Computed values

Task: estimate the transition-state theory on optB88-vdW//r2SCAN+rVV10 (no better than guessing on published processes) result for the initial uptake of RuO4 with no inhibitor on uncovered TiC(100) compared with amorphous SiO$_{2}$ having an OH density of 4.1 nm⁻² (precursor partial pressure 10 Pa) (remark: r2SCAN+rVV10 missed its lab check on sticking probabilities; first steps on ideal surfaces, not a film's selectivity; one patch of a glass that a learned potential made; the limits are for a further step that takes 1 s or no time; the slab has a lower form; this approach missed its lab check on selectivity; uptake on TiC(100) may be too high).
Answer: lower end of the estimated range of log10 of the TiC(100) versus SiO$_{2}$ uptake-rate ratio at 150 °C 10.1, lower end of the estimated range of log10 of the TiC(100) versus SiO$_{2}$ uptake-rate ratio at 250 °C 9.0, lower end of the estimated range of log10 of the TiC(100) versus SiO$_{2}$ uptake-rate ratio at 350 °C 8.2, upper bound on log10(r_TiC(100)/r_SiO$_{2}$) at 150 °C 22.2, upper bound on log10(r_TiC(100)/r_SiO$_{2}$) at 250 °C 21.1 and upper bound on log10(r_TiC(100)/r_SiO$_{2}$) at 350 °C 20.3